Crystal & Symmetry & Theory & Result \\
\hline
Na2CuSbCl6 & R3 & r²SCAN & high-frequency dielectric constant ε∞ 3.52 \\
La2P & R-3m & r2SCAN+rVV10 & atomic volume 34.1 Å3/atom \\
WOCl4 & P4 & r2SCAN+D4 with independent particles and HSE06's gap & polarization anisotropy of the absorption onset 0.93 eV \\
Mg3CoC3N3 & P63/m & HSE06 & calculated band gap 1.04 eV \\
BeLiKF4 & P63 & r2SCAN+rVV10 & mass density 2.37 g/cm^3; energy relative to competing phases 4 meV atom⁻¹; cohesion energy 4.78 eV/atom \\
Tl2LaCa & Fm-3m & PBE & atomic volume 30.9 Å3/atom \\
CuSm2RbS4 & Cmcm & r²SCAN & mass density 4.89 g/cm^3; energy relative to competing phases -29 meV atom⁻¹ \\
Sr3As11P3 & P1 & r2SCAN+rVV10 & lowest zone-center optical phonon frequency 35 cm⁻¹; highest zone-centre phonon wavenumber with the longitudinal-optical (LO) correction 369 cm⁻¹ \\